## HgTe [Pmma]
r²SCAN+rVV10 results
density ρ: 7.76 g/cm^3
formation energy with respect to competing phases: 69 meV per atom
energy of cohesion: 1.72 eV per atom
density of states at the Fermi level: 0.01 per eV per atom
measured: HgTe (F-43m): density 8.17 g/cm³, cohesive energy 295 kJ/mol (heats of formation)

## Bi$_{10}$MnTe$_{7}$ [C2/m]
r²SCAN+rVV10 results
density ρ: 8.27 g/cm^3
formation energy with respect to competing phases: 28 meV per atom
energy of cohesion: 2.77 eV per atom
density of states at the Fermi level: 0.03 per eV per atom

## LaWN3 [C2/c]
DFT (LDA) results
density ρ: 7.69 g/cm^3
formation energy with respect to competing phases: 136 meV per atom

## V$_{4}$Mn$_{2}$CoSi [R-3m]
DFT-r2SCAN results
density ρ: 6.38 g/cm^3
formation energy with respect to competing phases: 162 meV per atom
energy of cohesion: 4.52 eV per atom
density of states at the Fermi level: 0.62 per eV per atom